Q: What does PBE+D3(BJ) give for a neutral Se-on-S antisite (next to 3 Nb) in WNbS2Se2 (space group P3m1) (24-atom cell, from the pure elements)?
A: The defect formation enthalpy ΔH<sub>f</sub> is 0.6 eV.

Task: estimate the PET-MAD-S 1.6 (machine-learned potential) result for trigonal GeSi<sub>4</sub>C (space group P3m1).
Answer: C44 58.37 GPa, Poisson's ratio (Hill) 0.240, empirical Vickers hardness estimate 9.317 GPa, polycrystalline longitudinal elastic wave velocity v<sub>l</sub> 7.583 km s⁻¹, shear sound speed (polycrystalline) 4.435 km s⁻¹ and θ<sub>D</sub> from elastic constants 565.3 K